First-principles data

| compound | symmetry | system | functional | result |
|---|---|---|---|---|
| Mo3Al | Pm-3n, no. 223 | random distribution of aluminum vacancies, 48% of Al sites, equivalent to 12.0 per 100 total lattice sites | DFT (PBEsol) | typical Al–Al nearest-neighbor distance 4.13 angstrom; typical shortest Al–Mo distance for each Al atom 2.70 angstrom; typical Mo–Mo nearest-neighbor distance 2.40 angstrom |
| RhAl | Pm-3m, no. 221 | randomly distributed Rh_Al substitutional defects, 6% of Al sites, equivalent to 2.8 per 100 total lattice sites | DFT (PBEsol) | typical Al–Al nearest-neighbor distance 2.96 angstrom; typical shortest Al–Rh distance for each Al atom 2.55 angstrom; typical Rh–Rh nearest-neighbor distance 2.93 angstrom |